gas-phase reaction Ru(tmm)(CO)2 + Si(OH)(CH3)(OSiH3)2 → RuH(OSi(CH3)(OSiH3)2)(tmm)(CO)2, second reactant: a molecular model of a silanol beside a methyl; surface modeled: a low-k organosilicate; tmm: trimethylenemethane | PW6B95-D3(BJ)//ωB97X-D3(BJ) (remark: not checked against measurements; the saddle lies below the product) | activation enthalpy at 298 K relative to the separated reactants on the singlet surface 72.4 kJ/mol
Pca2_1 ZrO2 (100) slab in vacuum (2 cation layers), c as the polar axis, lateral cell dimensions optimized, areas of the unrelaxed slab, no adsorbates | HSE06 on r2SCAN+rVV10 geometries (remark: not checked against measurements; the film left that phase as it relaxed, and what it became depends on the search; the k-mesh can miss a band edge) | IP (average of both sides) 9.37 eV | electron affinity averaged over both surfaces 3.15 eV | theoretical VBM–CBM gap (counting any surface states) 6.22 eV
Cl at the Rh(111)/α-quartz SiO2(0001) coincidence interface with O-terminated SiO2, solute on an Rh site 0.3 Å from the interface, one per 0.81 nm², 13:4 cell match, 13.9° rotation, SiO2 strain -1.5% and -1.5% | r²SCAN (remark: not checked against measurements; an idealized interface, with no sites tried inside the SiO2; a lower, rearranged form isn't counted; the solute relaxes over 1 Å off that site) | ΔE_seg (bulk Rh substitutional reference, negative = exothermic segregation) -2.56 eV
one nickel atom incorporated on the aluminum sublattice of CoAl at 4.1 Å below the Al/Co-terminated (110) face | rev-vdW-DF2 (remark: this method missed its lab check on pure metals) | substitutional incorporation energy of Ni from its ferromagnetic elemental solid, with the displaced Al placed in solid Al 1.78 eV
amorphous SiO2 with 4.1 OH per nm², reaction O-[C3H9Si]* + Ru(EtCp)2 → O-Ru(EtCp)* + [C3H9Si]EtCp (Ru(EtCp)2 = bis(ethylcyclopentadienyl)ruthenium) at a full inhibitor layer of (dimethylamino)trimethylsilane (bound by SiMe3(NMe2) + H* → SiC3H9* + C2H7N; 2.8 per nm²), 1.45 nm² cell, gas at 10 Pa | transition-state theory on r2SCAN+rVV10 (remark: not checked against measurements; from a constrained structure, not a true saddle; one patch of a glass that a learned potential made; the slab has a lower form; with estimated vibrations) | log10(A / s⁻¹) for the reaction from the adsorbed state at 250 °C 11.1 | log10 k_fwd (k_fwd in s⁻¹, adsorbed reactant) at 250 °C -35.9
Rh3Te8 (R-3), r2SCAN structure | PBEsol + Boltzmann transport with a constant mean free path (remark: the same calculation in r2SCAN missed its lab check; without dispersion, so weakly bound layers or chains may lie too far apart; so anisotropic that a polycrystal's value can lie far from the mean) | ordinary low-field Hall coefficient RH for B ∥ a at 295 K (negative for electrons) -19.2 ×10⁻¹⁰ m³/C | low-field ordinary RH (295 K, H ∥ c) -14.7 ×10⁻¹⁰ m³/C | orientationally averaged weak-field ordinary Hall coefficient at 295 K -17.7 ×10⁻¹⁰ m³/C
chlorinated (-111) surface of monoclinic HfO2, with 2.3 terminal and 6.9 bridging Cl per nm², etch step *HfCl2 + HCl(g) → *HfCl2-Cl + H (on 1 O) (HCl splitting its H-Cl bond), at a site where one Hf atom starts bonded to O at 1.98, O at 2.03, O at 2.06, O at 2.17, O at 2.31, Cl at 2.42, Cl at 2.73 Å, 1.31 nm² cell | transition-state theory on HSE06-D3(BJ)//r2SCAN+rVV10 (remark: not checked against measurements; includes the strain of a crowded layer) | base-10 logarithm of the forward rate per unoccupied site in s⁻¹, from the gas at 1 Torr, 25 °C -29.2 | base-10 logarithm of the forward rate per unoccupied site in s⁻¹, from the gas at 1 Torr, 250 °C -15.8 | base-10 logarithm of the forward rate per unoccupied site in s⁻¹, from the gas at 1 Torr, 600 °C -8.6 | log10 of the rate coefficient in s⁻¹ for crossing the activation barrier from the adsorbed state, 25 °C -24.8 | log10 of the rate coefficient in s⁻¹ for crossing the activation barrier from the adsorbed state, 250 °C -9.4 | log10 of the rate coefficient in s⁻¹ for crossing the activation barrier from the adsorbed state, 600 °C -1.2
beta-Ga2O3, substitutional Li on the Ga site, global-minimum configuration found for each charge state | HSEsol (remark: its two charges lie on unlike sites or axes; not checked against measurements) | (-1/-2) thermodynamic transition level above the valence band edge 1.56 eV | pressure coefficient of the (-1/-2) transition level relative to the valence band maximum 11 meV/GPa | pressure coefficient of EC − ε(-1/-2) 34 meV/GPa
the second intermediate in the aqueous cleavage of the Si-N bond of Si(OH)3-NH2 (a cluster model of silicon nitride) by water, 4 further explicit waters, in pure water, associative path; at this point: adduct | ωB97M-V/SMD//B3LYP-D4 | Wiberg bond order between the central Si and the leaving N 0.40 | IAO net charge q(Si) of the central atom 1.86 e | charge of the departing N atom in the intrinsic atomic orbital basis -0.76 e
single Co atom adsorbed on the bare Ta-terminated θ-TaN(0001) surface, unreacted with the surface | r2SCAN+rVV10 (remark: this method missed its lab check; the program warned about an electronic state; the slab's magnetism may be an artefact) | single-atom adsorption strength relative to the gas-phase atom (higher = more strongly bound) 4.79 eV
transition state of the gas-phase reaction CoCp(CO)2 + Si(CH3)(OSiH3)3 → Co(CH3)(CO)2 + Si(OSiH3)3(cyclo[CHCHCHCHCH]), singlet path, step 1 of 2; second reactant: a molecular model of a methyl; surface modeled: a low-k organosilicate | ωB97X-D3(BJ) | imaginary-mode wavenumber (magnitude) 78 1/cm | length of the additional Co-Si bond between the two reactants 2.31 Å | Mayer bond order (MBO) of the additional Co–Si bond linking the reactants 0.52 | Hirshfeld partial charge summed over the first reactant's atoms 0.01 e
gas-phase reaction BMe2(iBu) → BHMe2 + Me2C=CH2 | ωB97M-V (remark: this method missed its lab check) | enthalpy of activation, ΔH‡, at T = 298 K for one step 119.0 kJ/mol | one-step activation free energy at 298 K and 1 bar 127 kJ/mol | one-step activation free energy at 500 K and 1 bar 131 kJ/mol | one-step activation free energy at 700 K and 1 bar 135 kJ/mol | one-step entropy change on activation at 298 K and 1 bar -28 J/(mol K)
H abstraction from adsorbed SiH3OC(CH3)(CHC(CH3)(O)), giving SiH2OC(CH3)(CHC(CH3)(O))* + H*, on Co(0001) | harmonic transition-state theory on optB88-vdW//rev-vdW-DF2 (remark: the same calculation in rev-vdW-DF2 missed its lab check on barriers; the path may rise further; it probably has a faster way to split; only an estimate, as no saddle converged; further bonds break past the saddle) | log10 of the reverse rate constant in s⁻¹ at 300 °C, per site at unit coverages -6.2 | log10 of the reaction probability per gas-surface collision at 300 °C 0.0
α-PbO2-type TiO2 with 4 In for Ti and 2 O vacancies in 8 formula units, lowest arrangement found, stress-free | PBEsol (remark: the same calculation in r2SCAN+rVV10 missed its lab check; the rutile cell is probably only metastable; the α-PbO2-type cell is probably only metastable; these methods wrongly put other TiO2 phases below rutile; the α-PbO2-type cell's phonons weren't tested) | energy relative to rutile -191.5 meV per formula unit
reaction Pt(MeCp)(CH3)3(g) + 1/3 Si3H8(g) → PtSi(s) + cyclo[C(CH2)CHCHCHCH](g) + 3/2 C2H4(g) + 10/3 H2(g) | optB88-vdW//rev-vdW-DF2 (remark: this method missed its lab check, putting depositions too far uphill) | ΔE_elec of reaction 0.08 eV | Gibbs free energy of reaction at 200 °C and 1 bar partial pressure of each gas -3.05 eV | Gibbs free energy of reaction at 300 °C and 1 bar partial pressure of each gas -3.58 eV | Gibbs free energy of reaction at 400 °C and 1 bar partial pressure of each gas -4.12 eV
Na/Ga co-doped rocksalt ZnO with 25% Na and 25% Ga on the cation sites, zero external stress, random alloy modelled by one Zn24Na12Ga12O48 SQS | r2SCAN+rVV10 | effective coordination number of oxygen 5.3 | d_mean(O), bond length 2.103 Å